DFT results

pyrochlore Gd2Sn2O7, shear strain of +3.6% between the [110] and [001] directions
functional: DFT (PBEsol)
mean nearest-neighbour distance: 2.110 angstrom
minimum first-shell coordination distance d_min of O: 2.040 angstrom
first-shell O bond distance (max.): 2.284 angstrom

Nb2AlC MAX phase (P6_3/mmc), shear strain of +3.6% between the [1-100] and [11-20] directions
functional: DFT (r2SCAN)
mean nearest-neighbour distance: 2.343 angstrom
minimum first-shell coordination distance d_min of C: 2.169 angstrom
first-shell C bond distance (max.): 2.201 angstrom